Calculated properties

Compound; Symmetry; Case; Method; Remark; Result
Hf2ZrCo3; P4/mmm; -; GGA-PBEsol; -; minimum optical phonon frequency ω_min at the Γ point (imaginary modes negative) 56.31 cm^-1
CrPt9Ag2; #123; ferromagnetically ordered; r²SCAN; doubtful; average volume per atom 15.4 Å3/atom
CaMnAsH; P4/nmm; -; GGA-PBEsol; -; average volume per atom 14.6 Å3/atom
Hf3Ge2; #127; -3.6% biaxial (001) strain at constant perpendicular cell length; r²SCAN; -; "mean nearest-neighbor separation 2.611 Å; minimum first-shell coordination distance d_min of Ge 2.504 Å; largest Ge–ligand distance in the first coordination shell 2.788 Å"
CaTiSeO6; #149; -; r²SCAN; -; "elastic tensor component C33 133.6 GPa; elastic tensor component C44 48.73 GPa; ν_VRH 0.293; aggregate compressional wave velocity VP 6.983 km/s; vt (polycrystal) 3.781 km/s; Debye characteristic temperature from elastic data 547.8 K"
HfPbSi2O8; #143; -; MACE-MPA-0 (machine-learned potential); -; minimum optical phonon frequency ω_min at the Γ point (imaginary modes negative) -85.36 cm^-1
fcc elemental rhodium; -; under uniaxial strain of +2.4% in the [111] direction, other dimensions fixed; GFN1-xTB (tight binding); -; "energy difference ΔE with respect to the unstrained lattice 8.287 meV/atom; uniaxial stress σ (positive in tension) 6.787 GPa"
Ag3InGa2Se6; #12; -; vdW-DF; doubtful: it includes the strain energy of another functional's geometry; ΔEf -0.24 eV atom⁻¹